Calculated properties

1. reduced-density amorphous InGaZnO4 (ρ = 5.53 g cm⁻³), In atom (bonded to 5 O; 3.47 Å from the defect) at interstitial H (charge +1; as a hydroxyl; nearest metals Ga at 2.4 Å, In at 2.7 Å, Ga at 2.8 Å, Zn at 2.9 Å and In at 3.5 Å): r2SCAN (remark: such values missed their lab check, which had only other elements; a learned potential made the glass) quadrupole coupling C_Q of ¹¹⁵In -257 MHz, field-gradient asymmetry η 0.65